Simulation summary

Formula, System, Theory, Remark, ΔBE(Si 2p) vs. the interior mean of defect-free Si [eV], "Si 2p core-level shift in the initial-state approximation, relative to the average for atoms inside the silicon in the absence of the defect [eV]", Final-state relaxation part of the Si 2p chemical shift vs. the average line inside defect-free silicon [eV]
SiO2 on Si(001) under 1.5% biaxial tension, "Si atom (bonded to 1 H at 1.47 Å, 2 O at 1.62 to 1.75 Å and 1 Si at 2.32 Å; bonded to the added H; 0.2 Å into the Si from the interface) at interstitial H (charge +1; 0.4 Å into the amorphous SiO2 from the interface) in a stack", PBEsol ΔSCF on HSE06 geometries, atoms' shifts narrowly missed their lab check; one small model of the interface; includes a wider rearrangement of the stack; the frozen core made Si's shifts 12% too large in test molecules, 2.43, 1.39, 1.04